Q: What does DFT (PBEsol) give for AgCo4NiGa2 (R-3m)?
A: The volume per atom is 12 A^3/atom.

Task: estimate the DFT (PBEsol) result for Mo₂CaBaO₈ (I-4, no. 82).
Answer: wavenumber of the lowest-lying optical phonon at the Brillouin zone centre (negative if imaginary) 81.32 1/cm, average electronic part of the relative permittivity 3.866, strong-absorption onset (α = 10 μm⁻¹) 4.012 eV, power reflection coefficient at 589 nm 15.61 %, 589 nm refractive index 2.306 and optical constant k at λ = 589 nm 0.000